{"compound": "Ni3 Sc2 Si1(10-10) surface", "space_group": "P63/mmc, hexagonal", "system": "4.3 Å thin film", "method": "r²SCAN", "average distance from each atom to its closest neighbor [angstrom]": 2.479, "film thickness (nucleus to nucleus) [angstrom]": 3.102, "shortest interatomic distance [angstrom]": 2.352}
{"compound": "NiGeP3", "space_group": "Cc", "system": "(010) surface, 21.1 Å film", "method": "r²SCAN", "average distance from each atom to its closest neighbor [angstrom]": 2.234, "film thickness (nucleus to nucleus) [angstrom]": 19.77, "shortest interatomic distance [angstrom]": 2.093}
{"compound": "CdHgSSe", "space_group": "P3m1", "system": "(11-20) surface, 4.2 Å film", "method": "GGA-PBEsol", "average distance from each atom to its closest neighbor [angstrom]": 2.471, "film thickness (nucleus to nucleus) [angstrom]": 2.754, "shortest interatomic distance [angstrom]": 2.426}
{"compound": "Hf5 In1(110) surface", "space_group": "P4/mmm, tetragonal", "system": "6.6 Å thin film", "method": "r²SCAN", "average distance from each atom to its closest neighbor [angstrom]": 3.016, "film thickness (nucleus to nucleus) [angstrom]": 4.820, "shortest interatomic distance [angstrom]": 2.976}
{"compound": "Mo2 Ti3(0001) surface", "space_group": "R-3m, rhombohedral", "system": "18.3 Å thin film", "method": "r²SCAN", "average distance from each atom to its closest neighbor [angstrom]": 2.621, "film thickness (nucleus to nucleus) [angstrom]": 17.09, "shortest interatomic distance [angstrom]": 2.529}
{"compound": "CsPbAs", "space_group": "R3m", "system": "(010) surface, 15.3 Å film", "method": "HSE06", "average distance from each atom to its closest neighbor [angstrom]": 3.019, "film thickness (nucleus to nucleus) [angstrom]": 14.58, "shortest interatomic distance [angstrom]": 2.615}
{"compound": "Ni4 Sm1 Sn2(100) surface", "space_group": "I4/mcm, tetragonal", "system": "7.6 Å thin film", "method": "GGA-PBEsol", "average distance from each atom to its closest neighbor [angstrom]": 2.545, "film thickness (nucleus to nucleus) [angstrom]": 6.357, "shortest interatomic distance [angstrom]": 2.422}
{"compound": "InAl8", "space_group": "I4/mmm", "system": "(001) surface, 6.0 Å film", "method": "r²SCAN", "average distance from each atom to its closest neighbor [angstrom]": 2.835, "film thickness (nucleus to nucleus) [angstrom]": 4.766, "shortest interatomic distance [angstrom]": 2.794}